r²SCAN+rVV10 predicts that the band of the bend of SiH bonded to two Cl and Si (the higher in wavenumber of 2 such; one mode per cell) at the reacting site after the step SiH2Cl2(g) → SiHCl2* + H* (at the two atoms of one dimer (bare Si and bare Si)) on clean Si0.5Ge0.5(001)-2×1 (2.5 nm² cell) (remark: not checked against measurements; this method's intensities are noisy on Si and Ge, and weak ones by twofold or more; the product may have lower forms) has an infrared intensity (per cell, field normal to the surface) of 2.2 km/mol.
r²SCAN molecular dynamics gives one impact of a neutral 6.8 eV Xe atom on clean Pt(111) (incident at 30° from the normal, on a line that passes 1.73 Å from Pt at the top and 1.21 Å from Pt at the top, slab at 0 K, depths below the host's highest atom, negative above it) (remark: one trajectory, not a mean) a depth of the projectile (at 119.4 fs) of -1.61 Å, a depth of the projectile (at 161.4 fs) of -1.93 Å, a depth of the projectile (at 197.4 fs) of -2.40 Å, a depth of the projectile (at 233.4 fs) of -2.90 Å, a depth of the projectile (at 305.4 fs) of -3.88 Å and a depth of the projectile (at 341.4 fs) of -4.36 Å.